compound & symmetry & case & theory & remark & result \\
\hline
Fe2CoPt & I4/mmm & - & DFT-PBEsol & doubtful & magnetocrystalline anisotropy (positive for an easy axis) 0.223 meV/atom; magnetocrystalline anisotropy per volume (positive for an easy axis) 2.947 MJ/m³ \\
Ni$_{2}$CuZn & Fm$\bar{3}$m, #225 & - & RPA@r²SCAN & - & formation energy -0.11 eV per atom \\
InGaWO$_{6}$ & P$\bar{3}$1c, #163 & uniaxially strained by -0.5% along [0001] & B3PW91 & - & calculated band gap 4.44 eV \\
CdGeBi$_{2}$ & I$\bar{4}$2d, #122 & same cell size and shape as HgGeBi$_{2}$ & DFT-PBEsol & - & calculated band gap 0.00 eV \\
ordered ScAs$_{0.5}$Sb$_{0.5}$ & R$\bar{3}$m, #166 & 50% unlike-species pairs, P2/m ordering & DFT-HSE06 & - & calculated band gap 0.00 eV \\
BaBi$_{2}$ & P2$_{1}$/m, #11 & - & DFT-HSE06 & - & formation energy -0.76 eV per atom \\
CsNa$_{2}$As & R$\bar{3}$m, #166 & - & rMGGAC & - & hole mass (harmonic mean over directions) 0.495 m_e \\
HfCu$_{4}$Zn & F$\bar{4}$3m, #216 & uniaxially strained by -1.5% along [110] & MS-PBEl & - & calculated band gap 0.00 eV \\
ordered Ba$_{0.5}$Sr$_{0.5}$O & P4/mmm, #123 & - & DFT-HSE06 & - & elastic constant C33 146.7 GPa; elastic constant C44 45.02 GPa; Poisson's ratio (Hill average) 0.266; longitudinal speed of sound in a polycrystal 5.090 km/s; transverse speed of sound in a polycrystal 2.875 km/s; elastic Debye temperature 355.1 K \\
Sr$_{2}$TiRuO$_{6}$ & P4/mmm, #123 & 67% unlike-species pairs, P4/mmm ordering & PBEsol+DMFT & - & largest lasting moment of a d shell in the paramagnet 1.113 μB; largest instantaneous moment of a d shell 1.812 μB; mass enhancement of the quasiparticles 2.497 \\
monoclinic Au$_6$CsFrSe$_4$ & C2/m & biaxially strained by +0.8% in the (010) plane & DFT-PBEsol & - & hole mass (harmonic mean over directions) 0.428 m_e; energy relative to the unstrained cell 0.211 meV/atom; mean in-plane stress, positive in tension 0.167 GPa \\
Na5CuN2 & I4/mmm & at 2 GPa & vdW-DF-C09 & - & calculated band gap 0.00 eV \\
FeCo$_{2}$Ni & P4/mmm, #123 & same cell size and shape as WCo$_{2}$Ni & PET-OMat-S (machine-learned potential) & - & shear modulus (Hill average) 60.41 GPa; Young's modulus (Hill average) 160.2 GPa; elastic constant C11 203.3 GPa; elastic constant C12 113.2 GPa; elastic constant C13 142.5 GPa; elastic constant C33 181.6 GPa \\
C4H12P10S8 & P-1 & at 2 GPa & r²SCAN+rVV10 & - & volume 14.6 Å³ per atom \\
Fe$_{10}$CoPt & P$\bar{1}$, #2 & - & PET-OMat-S (machine-learned potential) & - & volume 12.1 Å³ per atom \\
In$_{2}$Al$_{3}$NP$_{4}$ & R3m, #160 & - & evGW0@r²SCAN & - & calculated smallest direct gap 0.599 eV \\